Computed values

Pd3 Pt1 Y2 (R-3m, no. 166) | DFT (PBEsol) | bulk modulus B<sub>0</sub> 149 GPa
Cu1 Te2 Zn1 (P3m1, no. 156) | DFT (LDA) (remark: doubtful: it includes the strain energy of another functional's geometry) | enthalpy of formation -0.13 eV per atom